DFT results

gas-phase reaction GeMe3Br → GeMe3 + Br | PBE0-D3(BJ) | Ge-Br bond length to the leaving ligand in the reactant 2.337 Å | total Wiberg-Mayer bond order to the leaving ligand 0.86 | inverse compliance constant of the breaking bond 181 N/m | net Bader charge on the leaving group in the reactant -0.56 e | electronic dissociation energy with fragments kept at their geometries in the reactant 396 kJ mol⁻¹